According to r²SCAN, the (0001) surface of trigonal Al$_{3}$BC$_{3}$ [P$\bar{3}$c1, No. 165] (remark: may be polar) has a surface energy per unit area of 2.2 J m⁻².
According to r²SCAN, the (101) surface of tetragonal Zn$_{4}$PS$_{2}$I [I$\bar{4}$2m, No. 121] has a surface energy per unit area of 0.4 J m⁻².
At the r²SCAN level, the (001) surface of monoclinic TiSi$_{39}$C$_{40}$ [Pm, No. 6] (remark: may be polar) shows a surface energy per unit area of 4.0 J m⁻².
According to r²SCAN+rVV10, the (311) surface of cubic In$_{7}$GaP$_{8}$ [F$\bar{4}$3m, No. 216] has a surface energy per unit area of 1.0 J m⁻².
At the r²SCAN level, the (111) surface of cubic KBaRhMoO$_{6}$ [F$\bar{4}$3m, No. 216] (remark: may be polar) shows a surface energy per unit area of 1.3 J m⁻².
According to r²SCAN, the (103) surface of orthorhombic Os$_{2}$IrP$_{6}$ [Pnnm, No. 58] has a surface energy per unit area of 1.1 J m⁻².
At the r²SCAN level, the (100) surface of tetragonal bismuth sodium titanate [I4mm, No. 107] shows a surface energy per unit area of 1.2 J m⁻².
According to r²SCAN+rVV10, the (100) surface of monoclinic In$_{3}$BiTe [P2$_{1}$/m, No. 11] has a surface energy per unit area of 0.4 J m⁻².